According to r²SCAN, Al2GaBSb4 (space group Amm2) has a minimum optical phonon frequency ω_min at the Γ point (imaginary modes negative) of 44.25 cm⁻¹, a κl,avg (300 K) of 25.69 W/m·K and an isotropic average of the lattice thermal conductivity tensor at 300 K in the absence of isotopic disorder of 26.49 W/m·K.

According to AM05, RhMgNaH6 (space group F-43m) has a minimum optical phonon frequency ω_min at the Γ point (imaginary modes negative) of 142.8 cm⁻¹, a ⟨ε∞⟩ of 4.659, a directionally averaged long-wavelength refractive index of 2.158 and a birefringence (ne − no) of 0.000.

According to BEEF-vdW, NbAlSr2O6 (space group I4/m) (remark: doubtful) has a minimum optical phonon frequency ω_min at the Γ point (imaginary modes negative) of 33.56 cm⁻¹.

According to PET-OMat-S (machine-learned potential), Al6P2AsSb3 (space group P3m1) has a minimum optical phonon frequency ω_min at the Γ point (imaginary modes negative) of 36.18 cm⁻¹, a κl,avg (300 K) of 16.35 W/m·K, a κL (⊥ c, 300 K) of 19.66 W/m·K, a κL along the c axis at 300 K of 9.714 W/m·K and an isotropic average of the lattice thermal conductivity tensor at 300 K in the absence of isotopic disorder of 16.50 W/m·K.

At the r²SCAN level, Y6Co4NiPd (space group I4/mmm) (-1.2% uniaxial strain along [100]) shows a minimum optical phonon frequency ω_min at the Γ point (imaginary modes negative) of 69.77 cm⁻¹.

According to GGA-PBEsol, Sc3As2S (space group Immm) (-3% biaxial strain in the (100) plane) has a minimum optical phonon frequency ω_min at the Γ point (imaginary modes negative) of 113.9 cm⁻¹.

According to Stillinger-Weber (force field), Zn5Hg3S5Se3 (space group P3m1) has a minimum optical phonon frequency ω_min at the Γ point (imaginary modes negative) of 23.20 cm⁻¹.

According to r²SCAN, ZnTeO4 (space group P2/c) (+3.6% biaxial strain in the (010) plane) has a minimum optical phonon frequency ω_min at the Γ point (imaginary modes negative) of 107.9 cm⁻¹.

At the rVV10 level, ZrS2Br2 (space group C2/m) (+1% biaxial strain in the (001) plane) shows a minimum optical phonon frequency ω_min at the Γ point (imaginary modes negative) of 58.52 cm⁻¹.

At the PET-OMat-S (machine-learned potential) level, IrNaS2 (space group P3m1) shows a minimum optical phonon frequency ω_min at the Γ point (imaginary modes negative) of 102.0 cm⁻¹.

At the PET-OMAD-S (machine-learned potential) level, PdTi2Zr (space group P4/mmm) shows a minimum optical phonon frequency ω_min at the Γ point (imaginary modes negative) of 118.0 cm⁻¹.

At the PET-MAD-S 1.6 (machine-learned potential) level, Ni2LaPC (space group Cmcm) (on the lattice of LaNi2PN) shows a minimum optical phonon frequency ω_min at the Γ point (imaginary modes negative) of 102.6 cm⁻¹.

According to HISS, AlFeLa2O6 (space group I4/m) (+1.5% biaxial strain in the (001) plane) (remark: not the ground state) has a minimum optical phonon frequency ω_min at the Γ point (imaginary modes negative) of -97.29 cm⁻¹.

According to r²SCAN, Ga2ZnSiAs4 (space group I-42m) (-1% biaxial strain in the (100) plane) has a minimum optical phonon frequency ω_min at the Γ point (imaginary modes negative) of 80.73 cm⁻¹.

At the GGA-PBEsol level, CaCdSi (space group P63/mmc) shows a minimum optical phonon frequency ω_min at the Γ point (imaginary modes negative) of -107.3 cm⁻¹.

According to PET-OMAD-S (machine-learned potential), TiRu2 (space group P-6m2) has a minimum optical phonon frequency ω_min at the Γ point (imaginary modes negative) of -56.26 cm⁻¹.

According to rVV10, Mg3AlGaSe6 (space group R3m) (+3% uniaxial strain along [1-100], other dimensions held) has a minimum optical phonon frequency ω_min at the Γ point (imaginary modes negative) of 20.34 cm⁻¹.

At the r2SCAN+D3(BJ) level, CaTiF6 (space group Fm-3m) shows a minimum optical phonon frequency ω_min at the Γ point (imaginary modes negative) of -29.31 cm⁻¹, a ⟨ε∞⟩ of 2.054, a directionally averaged long-wavelength refractive index of 1.433 and a birefringence (ne − no) of 0.000.

At the GGA-PBEsol level, In3PtPd2 (space group P-3m1) shows a minimum optical phonon frequency ω_min at the Γ point (imaginary modes negative) of 45.89 cm⁻¹.

According to LDA, PbAg2SrCl6 (space group R-3) (+1.5% uniaxial strain along [1-100]) has a minimum optical phonon frequency ω_min at the Γ point (imaginary modes negative) of 23.95 cm⁻¹.

At the HSE level, Ni4CdSc (space group F-43m) shows a minimum optical phonon frequency ω_min at the Γ point (imaginary modes negative) of 132.4 cm⁻¹.

At the r²SCAN level, OsLuSi3 (space group I4mm) (on the lattice of LaOsSi3) shows a minimum optical phonon frequency ω_min at the Γ point (imaginary modes negative) of 55.05 cm⁻¹.

According to GGA-PBEsol, MoV2TiN4 (space group P3m1) has a minimum optical phonon frequency ω_min at the Γ point (imaginary modes negative) of 159.4 cm⁻¹.

At the GGA-PBEsol level, AuKC2 (space group P4/mmm) shows a minimum optical phonon frequency ω_min at the Γ point (imaginary modes negative) of 43.51 cm⁻¹, a ⟨ε∞⟩ of 4.285 and a directionally averaged long-wavelength refractive index of 2.070.